Simulation summary

the reaction 2 Ru(EtCp)2(g) + 3 SiH2Cl2(g) → Ru2Si3(s) + 4 cyclo[C(CHCH3)CHCHCHCH](g) + 2 H2(g) + 6 HCl(g) / RPBE//rev-vdW-DF2 (remark: this method missed its lab check, putting depositions too far uphill) / reaction energy without zero-point or thermal corrections: 5.43 eV / Gibbs free energy change at 200 °C for gaseous reactants and products each at 1 bar: -0.16 eV / Gibbs free energy change at 300 °C for gaseous reactants and products each at 1 bar: -1.17 eV / Gibbs free energy change at 400 °C for gaseous reactants and products each at 1 bar: -2.20 eV
4H-SiC (P63mc), Er on Si's site, 4H polytype, quasi-cubic (k) Si site, charge -1, no free-carrier scattering, 1e20 defects/cm³, averaged over directions / PBEsol (partly with r²SCAN force constants) + T-matrix and Boltzmann transport (remark: the same calculation in r2SCAN missed its lab check on dopants that give free carriers; from a small supercell, whose images affect the defect strongly) / phonon thermal conductivity at 300 K with the defect's mass mismatch but unchanged force constants: 140 W/(m K)
polar orthorhombic (Pca21) Hf0.75Zr0.25O2 with La on 12.5% of the cation sites and compensating vacancies on 3.12% of the O sites, stress-free, one quasi-random Hf21Zr7La4O62 cell / r²SCAN+rVV10 / volume/cation: 34.68 Å³ / average polar distortion amplitude per anion, measured from the fluorite positions: 0.229 Å
the reaction Co(acac)* + H* → Co* + Hacac* on Si-terminated CoSi2(111), Hacac: acetylacetone (enol), acac: acetylacetonate / optB88-vdW//rev-vdW-DF2 (remark: this method puts whole depositions too far uphill) / ΔE of reaction with adsorbates at infinite separation: 0.41 eV
bare (111)-oriented iridium surface, N atom (bonded to 2 C and Si; one of 3 alike) of intact adsorbed SiH(NMe2)3, surface coverage 0.98 nm⁻² / PBEsol ΔSCF on r²SCAN+rVV10 geometries (remark: its lab check passed, but had no case like this; at best metastable, as a reacted form is lower) / N 1s binding energy (referenced to the Fermi level, calibrated to one measured line): 398.86 eV
single He atom interacting with a perfect free-standing graphene monolayer, at the physisorption minimum / r²SCAN+rVV10 / distance from the midplane of the sheet: 2.98 Å / net Bader charge of helium: 0.00 e / smallest separation between the guest helium and any carbon atom of the host sheet: 3.30 Å / maximal single-atom displacement in the host sheet: 0.01 Å / net magnetic moment: 0.00 Bohr magnetons
isolated K atom on free-standing monolayer 1H-MoS₂ containing a tilt grain boundary of misorientation angle 21.8° made of 5- and 7-membered rings with Mo-Mo homoelemental bonds / HSE06+rVV10 on r²SCAN+rVV10 geometries (remark: not checked against measurements) / through-plane migration barrier across the sheet from the landing site: 7.46 eV
tetragonal magnesium fluoride, P_Mg center / HSE06 / closest phosphorus–fluorine distance, charge state -1: 2.05 Å / displacement of P from the lattice site in charge state -1: 0.03 Å / closest phosphorus–fluorine distance, charge state -2: 1.67 Å / displacement of P from the lattice site in charge state -2: 1.24 Å / closest phosphorus–fluorine distance, charge state -3: 1.79 Å / displacement of P from the lattice site in charge state -3: 1.34 Å
clean AlAs(110), band of the rock of CH3 bonded to C (mixed with the C-C stretch of CH3 bonded to C; the 3rd highest in wavenumber of 3 such; 3 modes per cell) at the reacting site after the step AsH2C(CH3)3(g) → AsHC(CH3)3* + H* (at two bonded surface atoms (bare Al and bare As)), 1.4 nm² surface cell / r²SCAN+rVV10 (remark: the product may have lower forms) / lowest harmonic frequency in the band: 942 cm-1 / max. harmonic freq. in the band: 959 cm-1
third transition state in the aqueous cleavage of the Ge-O bond of Ge(OH)F2-OGe(OH)3 (a cluster model of GeO2) by water, 3 further explicit waters, in pure water, associative path; at this point: H transfer / ωB97M-V/SMD//B3LYP-D4 / Wiberg bond index of the Ge–O bond to the leaving group: 0.59 / charge of the central Ge in Knizia's intrinsic atomic orbital scheme: 1.78 e / IAO partial charge of the leaving oxygen atom: -0.95 e
slab model of the antipolar orthorhombic Pbca ZrO₂ (100) surface (free-standing, 6 cation layers), indexed with a = 10.1 Å, b = 5.3 Å, c = 5.1 Å, 1 × (3 O → 2 N) per face per 27 Å² cell / PBEsol on r²SCAN+rVV10 geometries (remark: not checked against measurements) / surface energy γ (mean of both faces, relative to the crystal and free NH3 and H2O at 0 K): 4.36 J/m² / relative energy (references: monoclinic P21/c bulk, free NH₃ and free H₂O, 0 K): 1255.4 meV per cation / polymorph energy of the bulk from which the slab was cut, measured from the monoclinic (P21/c) bulk: 41.0 meV per cation / ΔE per 3 O → 2 N substitution (vs. bare film, NH₃ in, H₂O out, negative if favorable): 4.403 eV / absolute value of the vacuum-level discontinuity across the film: 0.00 eV
Si₂₈B₆P₄O₇₅ model of BPSG with three B and two P for every 14 Si, reaction P=O + NH3 → P(NH2)-OH of one molecule with one P=O bond, at one 1.46 Å bond picked for a low product, with the attacked P bonded to 4 O, and the double bond's O to 1 P / transition-state theory on r²SCAN+rVV10 (remark: not checked against measurements; the glass is a bond-switching model; other bonds change too; no tunnelling or back reaction) / log10 of the rate in s⁻¹, normalized per bond, at the equilibrium gas loading for 1 bar and 400 °C: -11.2 / log10 of the rate in s⁻¹, normalized per bond, at the equilibrium gas loading for 1 bar and 900 °C: -3.7
isolated Cu adatom on a pseudomorphic Ru monolayer on Rh(111) / PBEsol (remark: the added element's arrangement is assumed) / shortest adatom–Ru bond length at the global-minimum site: 2.47 Å / height above the topmost atom of the clean surface at the most stable adsorption site: 1.88 Å / Bader charge at the lowest-energy site: 0.09 e / absolute Hirshfeld spin moment of the adatom at its most stable site: 0.00 Bohr magnetons / hcp−fcc hollow-site energy difference: -0.017 eV
fluorinated silicate glass (SiOF) containing 7 at.% F (Si₃₆F₈O₆₈ cell), one Ar atom, min.-energy site, 1 cell, d(center–nearest atom) = 3.13 Å in pristine glass, min. contact d(Ar···O) = 3.19 Å / r²SCAN+rVV10 (remark: not checked against measurements; the glass is a bond-switching model) / insertion energy (from the gas phase, negative when bound): -0.26 eV / solution-energy zero-point correction ΔE_ZPE: 0.01 eV
rutile titanium dioxide, Hᵢ center, charge 0, spin 1/2, about C1 symmetry, nucleus: Ti with 6 O at 1.91 to 2.00 Å, 3.5 Å from the atom with the most spin / PBEsol on HSE06 geometries (remark: hardly checked against measurements for such a metal; the orbital term is left out, and may be large) / dipolar hyperfine constant T for ⁴⁷Ti (A∥ = a_iso + 2T): -0.50 MHz
gas-phase dissociative electron attachment e⁻ + ZnMe(hmds) → Zn(hmds)⁻ + CH3, hmds: bis(trimethylsilyl)amido / r²SCAN-D4//ωB97X-D3(BJ) (remark: not checked against measurements) / thermochemical threshold at 0 K: 1.39 eV
cobalt (P6₃/mmc), P randomly substituted for Co, 12.0 defects per 100 lattice sites, initialized ferromagnetically / r²SCAN on PBEsol geometries (remark: this functional tends to overestimate metals' moments) / density of states at the Fermi level: 0.73 states/(eV atom)
isolated La atom dissolved in a-SiO₂ (OH:Si = 1:6), total charge +1, sample mean over the set of cells / DD-PBE0 on r²SCAN geometries (remark: not checked against measurements; the glass is a bond-switching model; a saddle is unconfirmed; a lower path may be missing) / Em for migration 10 Å away from the lowest-energy site: 5.45 eV
trifluoroacetylacetone (enol) adsorbed on Si(100)-(2×1), with one OH and one H on each dimer, and every OH on the same side of the row, coverage 0.85 per nm², reacted: 1 of its O on 1 Si, 1 of its C on 1 Si, inserted into a surface bond, and in the surface 1 Si-Si bond opened / r²SCAN+rVV10 (remark: not checked against measurements; other products may be lower) / adsorption energy of the reacted state relative to the gas-phase molecule (negative if exothermic): -1.19 eV
wurtzite AlN co-doped with Zn (25% of cation sites) and Hf (25% of cation sites), fully relaxed, single Al₂₄Zn₁₂Hf₁₂N₄₈ SQS / r²SCAN+rVV10 / mean qB(Al): 2.49 e / mean qB(Zn): 1.09 e / mean qB(Hf): 2.33 e / mean qB(N): -2.10 e
Al(CH3)2Cl adsorbed on Al/Rh-terminated RhAl(110) / r²SCAN+rVV10//rev-vdW-DF2 (remark: the same calculation in rev-vdW-DF2 missed its lab check on binding energies) / harmonic ΔG_ads at 200 °C, 10 Pa: -0.45 eV / harmonic ΔG_ads at 300 °C, 10 Pa: -0.17 eV / harmonic ΔG_ads at 400 °C, 10 Pa: 0.11 eV
CH₂NH(ads) → CHNH(ads) + H(ads) on the Ru(101̄5) surface / harmonic transition-state theory on RPBE//rev-vdW-DF2 / log10 of the rate constant of the forward reaction in s⁻¹ at 200 °C: 6.2 / log10 of the rate constant of the forward reaction in s⁻¹ at 300 °C: 7.3 / log10 of the rate constant of the forward reaction in s⁻¹ at 400 °C: 8.0 / log10 kb (s⁻¹ per site, unit coverages) at 300 °C: 5.3 / log10 γ at 300 °C, γ = reaction probability per gas-surface collision: 0.0
H₂O + SiF₃(SiH₂OH) → SiHF₃ + SiH₂(OH)₂ (in water), undissociated species, c = 1 mol/L, pure H2O as implicit solvent only / LC-ωPBE-D3(BJ)/SMD//B3LYP-D4 (remark: checked against only a few measurements) / change in Gibbs energy on reaction at 25 °C: -115.0 kJ mol⁻¹
copper (Fm3̄m), Al_Cu + O_i defect complex, supercell of 108 sites, d_pair = 1.73 Å, no host neighbors in common, CN(O–Cu) = 3 / r²SCAN (remark: not checked against measurements) / binding energy (positive for attraction): 0.433 eV